formula  symmetry  case  functional  remark  result
Al3GaSc12  P4/mmm  Mn on the Sc site (site 3 of 5), 1/24 substitution  r²SCAN  -  density of states within about 0.4 eV of the Fermi level 0.894 states/eV per atom; spin polarisation near the Fermi level 47.28 %; net spin moment of the cell 8.388 μB; largest spin moment on one atom 4.108 μB
Cu8O7  I-4m2  neutral O vacancy (site 5 of 5), 30-atom cell  GGA-PBEsol  doubtful: it relaxed to a cell whose proportions differ from the given one's by over 8%  density of states within about 0.4 eV of the Fermi level 0.566 states/eV per atom; net spin moment of the cell 0.000 μB; largest spin moment on one atom 0.000 μB
Nb4S4Se3Te  Pm  -  r2SCAN+D3(BJ)  -  density of states within about 0.4 eV of the Fermi level 0.696 states/eV per atom
Al2Co7NiSc2  P2_1  intermediate pair configuration  HSE06  -  density of states within about 0.4 eV of the Fermi level 0.321 states/eV per atom; spin polarisation near the Fermi level 1.38 %; net spin moment of the cell 24.98 μB; largest spin moment on one atom 1.990 μB
AlNb2Ru4Ti  R-3m  neutral Nb-on-Ti antisite defect, cell size N_atoms = 32  r2SCAN+SOC  -  density of states within about 0.4 eV of the Fermi level 0.591 states/eV per atom
SrMg8Zn4  C2/m  neutral Zn vacancy, 26-atom cell  r²SCAN  -  density of states within about 0.4 eV of the Fermi level 0.382 states/eV per atom
Au4BiInSb2  I4/mmm  -  GGA-PBEsol  -  density of states within about 0.4 eV of the Fermi level 0.449 states/eV per atom
AsFe2NbPZr  Pmn2_1  -  MS0  -  density of states within about 0.4 eV of the Fermi level 0.611 states/eV per atom
AsBa4  R-3m  Rb on the Ba site (12-fold site), 1/28 substitution  r²SCAN  -  density of states within about 0.4 eV of the Fermi level 1.022 states/eV per atom
Mg6Sn3Sr2  P31m  neutral Sn-on-Mg antisite defect (10-fold site), cell size N_atoms = 33  r2SCAN+rVV10  -  density of states within about 0.4 eV of the Fermi level 0.271 states/eV per atom
GeSi8C3  Pmm2  -  LDA  -  density of states within about 0.4 eV of the Fermi level 0.105 states/eV per atom
HfTa2TiO8  Cm  neutral O vacancy (site 7 of 8), 36-atom cell  r2SCAN+D3(BJ)  doubtful: the average over energy may be far from the value at the Fermi level itself, and can even change the other way  density of states within about 0.4 eV of the Fermi level 0.235 states/eV per atom
HfNbRh6  P4/mmm  neutral Nb-on-Rh antisite defect (site 2 of 2), cell size N_atoms = 32  HSE06  -  density of states within about 0.4 eV of the Fermi level 0.444 states/eV per atom
Hf2Pd3Pt3  P6_3/mmc  -  r²SCAN  -  density of states within about 0.4 eV of the Fermi level 0.159 states/eV per atom
O6RuTi2V  R3  -  r2SCAN+rVV10  -  density of states within about 0.4 eV of the Fermi level 0.414 states/eV per atom; spin polarisation near the Fermi level 69.79 %; largest spin moment on one atom 1.981 μB
Cu3Au-type Cu3Pd  -  As on the Cu site, 3.7% As doping  LDA  -  density of states within about 0.4 eV of the Fermi level 0.313 states/eV per atom
WC-type NbN  P-6m2  Mo substituting for Nb, 5.56% Mo  SOGGA  -  density of states within about 0.4 eV of the Fermi level 0.105 states/eV per atom
Rh3Ti  Pm-3m  Sc on the Ti site, 1/8 substitution  GGA-PBEsol  -  density of states within about 0.4 eV of the Fermi level 0.902 states/eV per atom
GaMg5Sn  P4/mmm  Al on the Ga site, 1/8 substitution  GGA-PBEsol  doubtful  density of states within about 0.4 eV of the Fermi level 0.292 states/eV per atom
Zr2WGe2  P4/mbm  Hf substituting for Zr, 1 in 12  r²SCAN  -  density of states within about 0.4 eV of the Fermi level 0.321 states/eV per atom
AgCu4In  F-43m  neutral Ag vacancy, 24-atom cell  r²SCAN  -  density of states within about 0.4 eV of the Fermi level 0.345 states/eV per atom
Ag3Al6Ga2  R-3m  neutral vacant Al site (next to 9 Al and 3 Ga), cell size N_atoms = 44  r²SCAN  -  density of states within about 0.4 eV of the Fermi level 0.317 states/eV per atom
CNSiTi3  P-3m1  Ge on the C site, 1/8 substitution  r2SCAN+rVV10  -  density of states within about 0.4 eV of the Fermi level 0.363 states/eV per atom
211 MAX phase AlCNb2  -  Ca on the Nb site, 1/16 substitution  TM  -  density of states within about 0.4 eV of the Fermi level 0.361 states/eV per atom
Mo3Se8V  P-6m2  Cr on the Mo site (site 2 of 2), 1/9 substitution  rVV10  -  density of states within about 0.4 eV of the Fermi level 0.184 states/eV per atom; spin polarisation near the Fermi level -23.36 %; net spin moment of the cell 2.814 μB; largest spin moment on one atom 0.921 μB
Al3Ir6Nb2Si  I4mm  -  GGA-PBEsol  -  density of states within about 0.4 eV of the Fermi level 0.247 states/eV per atom
Ni3Si  I4/mmm  neutral vacant Si site, cell size N_atoms = 32  LDA  doubtful: the average over energy may be far from the value at the Fermi level itself, and can even change the other way  density of states within about 0.4 eV of the Fermi level 0.980 states/eV per atom
Ag2Al8Cu3  Cmmm  Pt on the Ag site, 1/4 substitution  GGA-PBEsol  -  density of states within about 0.4 eV of the Fermi level 0.262 states/eV per atom
Ag3Al4AuSr2  P-4m2  neutral native Sr interstitial, cell size N_atoms = 30  HSE06  -  density of states within about 0.4 eV of the Fermi level 0.359 states/eV per atom
Al9CoMoNb  P312  -  HSE03  -  density of states within about 0.4 eV of the Fermi level 0.440 states/eV per atom
W  Pm-3n  -  TPSS  -  density of states within about 0.4 eV of the Fermi level 0.403 states/eV per atom
hexagonal antiperovskite Ba3NNa  -  -  rev-vdW-DF2  -  density of states within about 0.4 eV of the Fermi level 0.813 states/eV per atom